First-principles data

According to harmonic transition-state theory on optB88-vdW//rev-vdW-DF2, the reaction TaCp(CO)4* → Ta(CO)4* + (Cp)* on Si-terminated TaSi2(10-12) (remark: the same calculation in rev-vdW-DF2 missed its lab check on barriers; the surface itself rearranges; DFT didn't follow the whole path) has a log10 of the forward rate constant in s⁻¹ at 200 °C of 3.0, a log10 of the forward rate constant in s⁻¹ at 300 °C of 4.9, a log10 of the forward rate constant in s⁻¹ at 400 °C of 6.2, a log10 of the reverse rate constant in s⁻¹ at 300 °C, per site at unit coverages of -0.7 and a reactive sticking coefficient at 300 °C (log10) of -4.6.
According to HSE06 on r2SCAN geometries, an O atom (bonded to 2 In and 2 Zn; 3.60 Å from the defect) at an O vacancy holding two H (charge 0; as two H on metals; the missing O was bonded to 2 Ga and 1 Zn; nearest metals Zn at 1.7 Å, Ga at 2.0 Å, Ga at 2.7 Å, Zn at 2.8 Å and Zn at 3.5 Å) in amorphous InGaZnO4 of low density (5.24 g/cm³) (remark: such values missed their lab check; a learned potential made the glass; includes a lasting rearrangement of the glass; the sign means little, as η is near 1) has a C_Q (e²qQ/h) of ¹⁷O of -2.53 MHz.
According to CCSD(T)//ωB97X-D3(BJ), gaseous CH2I2 (name: diiodomethane) (remark: not checked against measurements) has an adiabatic ionisation potential (AIP) for forming the rearranged cation of 9.11 eV, an EA (vertical) of 0.19 eV and an EA (adiabatic, anion made up of loosely associated fragments) of 1.13 eV.
At the PBE0-D3(BJ)//ωB97X-D3(BJ) level, gaseous TeH(tBu) (name: (tert-butyl)hydridotellurium) (remark: not checked against measurements) shows a VIE of 7.97 eV, an adiabatic IP of 7.90 eV, an EA (adiabatic, anion made up of loosely associated fragments) of 0.32 eV and an anion VDE (anion is a weakly bound complex of fragments) of 2.07 eV.
According to rev-vdW-DF2, CCHCHCHCHC* on Si-terminated Mo5Si3(110) has a nearest surface Si distance from adsorbate C of 1.84 Å, a nearest surface Mo distance from adsorbate C of 2.36 Å and a d_max(C-C) within the adsorbate of 1.44 Å.
At the PBEsol level, Cu/InP(110) (single adatom, bare surface) (remark: the same calculation in r2SCAN+rVV10 missed its lab check on metal adatoms) shows an adsorption energy relative to the free atom (negative = bound) of -2.676 eV.
At the ωB97M-V//ωB97X-D3(BJ) level, gaseous Fe(CO)3(NH3) (name: amminetricarbonyliron) shows a ground-state spin multiplicity (2S + 1) of 3.
At the transition-state theory on ωB97M-V//r2SCAN+rVV10 level, the reaction C5H13O3Si* + H2O → C5H14O3Si + OH* at a full inhibitor layer of trimethoxy(propyl)silane (bound by Si(nPr)(OMe)3 + H* → SiC5H13O2* + CH4O; 2.5 per nm²) on amorphous HfO2 with 6.7 OH per 100 Å² of surface (1.19 nm² slab cell, gas phase at 10 Pa) (remark: r2SCAN+rVV10 missed its lab check on layers' densities and losses; one patch of a glass that a learned potential made; the loss may only thin the layer) shows a lg(r_net / s⁻¹) per site, competing pathways excluded, T = 150 °C of -2.8, a lg(r_net / s⁻¹) per site, competing pathways excluded, T = 250 °C of -2.2, a lg(r_net / s⁻¹) per site, competing pathways excluded, T = 350 °C of -1.7 and a lg(r_net / s⁻¹) per site, competing pathways excluded, T = 450 °C of -1.4.
According to optB88-vdW//r2SCAN+rVV10, MoCl5 adsorbed on a full inhibitor layer of diethyl disulfide (bound by Et2S2 → 2 C2H5S*; 2.6 per nm²) on clean (110) facet of Mo (slab cell with a surface area of 1.54 nm²) (remark: not checked against measurements; the adsorbed precursor is ionized, so this holds only at about one per cell) has a molecular adsorption energy, E(surface + molecule) − E(surface) − E(molecule) of -2.26 eV.
At the r2SCAN+rVV10 level, Zr-substituted HfO2 with the tetragonal P42/nmc structure and an Zr cation fraction of 25% (fully relaxed Hf24Zr8O64 supercell, one special quasi-random structure) shows an ECN(Zr) of 6.7, an average bond distance of Zr to its bonded neighbors of 2.153 Å, an ECN(Hf) of 6.6, an average bond distance of Hf to its bonded neighbors of 2.141 Å, an ECN(O) of 3.3 and an average bond distance of O to its bonded neighbors of 2.144 Å.
According to LAK + Boltzmann transport with a constant relaxation time, Zr2Ag in I4/mmm (r2SCAN structure) (remark: the same calculation in r2SCAN missed its lab check on Hall coefficients for a constant mean free path; the mean Hall coefficient's sign depends on the scattering that is assumed) has a low-field Hall coefficient R_0 for H ∥ a at T = 295 K of 5.80 ×10⁻¹⁰ m³/C, an initial slope dρ_H/dB of the ordinary Hall resistivity at 295 K for B ∥ c (negative if electron-like) of 1.62 ×10⁻¹⁰ m³/C and a direction-averaged ordinary low-field Hall coefficient R_H at 295 K (negative for electrons) of 4.41 ×10⁻¹⁰ m³/C.
At the PBEsol level, perovskite CaTiO3 with 4 Ti replaced by Hf in a supercell of 8 formula units (single SQS, zero stress, space group P1, pseudocubic axes with a ≤ b ≤ c) (remark: not checked against measurements; the cell is polar, so this may be a frozen ferroelectric's response; includes local shifts around the defects) shows a P_ion (formal charges) of 8.0 μC/cm².
According to RPBE//rev-vdW-DF2, AlF3(ads) → AlF2(ads) + F(ads) on Al-terminated γ-TiAl(110) has an activation energy from the adsorbed reactant of 0.68 eV and a transition-state energy referenced to the vapour-phase reactant of -0.97 eV.
According to rev-vdW-DF2//r2SCAN+rVV10, the reaction SiH2* → SiH* + H* (decomposition of an adsorbed fragment; the group's H moves to a surface Ge atom that is two bonds from its site) bridging the two atoms of one dimer (Ge and Sn) on otherwise clean germanium (001)-(2×1) surface (lateral cell area of 2.56 nm²) (remark: r2SCAN+rVV10 missed its lab check on barriers; the surface rearranged as it relaxed) has an activation energy from the start of the reaction path of 1.08 eV, a barrier for the reverse reaction of 0.58 eV and an overall barrier height, largest energy difference between any state and a later, higher one of 1.08 eV.
According to LAK on r2SCAN geometries, a Zn atom (bonded to 4 O; 3.53 Å from the defect) at interstitial H (charge -1; as H on metal; nearest metals Zn at 1.7 Å, In at 1.9 Å, Ga at 2.9 Å, Zn at 3.4 Å and Zn at 3.5 Å) in amorphous indium gallium zinc oxide with an atomic ratio of In:Ga:Zn = 1:1:2 (remark: such values missed their lab check; a learned potential made the glass; usually not the lowest form at this charge) has a ⁶⁷Zn quadrupolar coupling constant C_Q of -12.9 MHz.
According to LAK on r2SCAN geometries, an H atom (of a hydroxyl; nearest O at 1.022 and 1.50 Å; its O has Ga at 1.94 Å (which has 5 O), In at 2.18 Å (6 O), In at 2.54 Å (6 O)) at interstitial H (charge +1; as a hydroxyl; nearest metals Ga at 2.4 Å, Ga at 2.5 Å, In at 2.5 Å, In at 2.6 Å and Ga at 3.1 Å) in amorphous oxide of In and Ga in the atomic ratio 1:1 (remark: such values missed their lab check, which had only other elements; a learned potential made the glass) has a ²H C_Q of 0.136 MHz and an electric field gradient asymmetry parameter of 0.06.
According to CCSD(T)//ωB97X-D3(BJ), gaseous ScCl2 (name: scandium dichloride) (remark: not checked against measurements) has a VIE of 7.52 eV and an adiabatic IP of 6.92 eV.
At the r2SCAN+rVV10 level, layered hexagonal (held flat) Al0.67Sc0.33N with Gd on 4.17% of the cation sites (stress-free, one quasi-random Al30Sc16Gd2N48 cell) (remark: not checked against measurements) shows an a-axis lattice constant of 3.457 Å and a c of 4.346 Å.
At the r2SCAN + transition-state theory with r2SCAN vibrations level, silicon-on-scandium-site plus scandium monovacancy pair in scandium monosilicide in Cmcm, No. 63 (remark: this method missed its lab check on diffusion in compounds; its lowest form is 2 × Sc vacancy plus Si interstitial; a lower path may exist) shows a log10(D_defect,c / cm² s⁻¹) at 300 °C of -18.0.
According to HISS, Os on Zr's site in monoclinic ZrO2 in P21/c (net spin 1 μB at charge +3 and 2 μB at charge +2) (remark: such values missed their lab check) has a vertical optical emission energy, conduction band to defect, charge +3 before capture of 4.30 eV.
According to ωB97X-D3(BJ), the gas-phase reaction Al(CH3CH(CH3)O)(CH3)2 + Si(NH2)(OSiH3)3 → Al(CH3)2(NH2) + Si(OSiH3)3(OCH(CH3)2) (second reactant: a molecular model of an amino group on oxide; surface modeled: silicon oxynitride) has a TS entropy at 298 K and 1 bar relative to separated reactants (singlet pathway, step 1 of 2) of -273.4 J/(mol K) and a ZPE(TS) − ΣZPE(separated reactants) for step 1 of 2 on the singlet path of 14.3 kJ/mol.
At the LAK on r2SCAN geometries level, an O atom (neighbours Zn at 2.01 Å (which has 4 O), In at 2.13 Å (5 O), In at 2.15 Å (5 O), Zn at 2.16 Å (4 O); 2.31 Å from the defect) at an O vacancy (charge +2; the missing O was bonded to 2 In, 1 Ga and 1 Zn; nearest metals In at 2.3 Å, In at 2.3 Å, Zn at 2.5 Å, Ga at 2.9 Å and In at 3.3 Å) in amorphous indium gallium zinc oxide with an atomic ratio of In:Ga:Zn = 5:1:3 (remark: such values missed their lab check; a learned potential made the glass; the structure isn't a minimum in HSE06; includes a lasting rearrangement of the glass; the sign means little, as η is near 1) shows a C_Q (e²qQ/h) of ¹⁷O of 1.89 MHz and an electric field gradient asymmetry parameter of 0.84.
According to DD-PBE0 on HSE06 geometries, the Al interstitial in elemental silicon (charge +2, spin 1/2, about Td symmetry, nucleus: Si with 4 Si at 2.35 to 2.36 Å, 4.54 Å from the atom with the most spin, mean of 12 alike) has a net spin within the atom's Voronoi cell of 0.009 electrons.
At the HSE06 ΔSCF level, a Ga atom (bonded to 3 N at 1.93 to 1.95 Å; 1.9 Å from the defect's centre; 5.9 Å into the GaN from the interface at the Ga face (0001) of GaN) at an N vacancy (charge +1; 5.9 Å into the GaN from the interface at the N face (000-1) of GaN) in a stack of SiO2 on the polar faces of GaN (remark: atoms' shifts narrowly missed their lab check; one small model of the interface) shows a ΔE_B(Ga 2p) with respect to the mean E_B inside the GaN without the defect of 0.64 eV.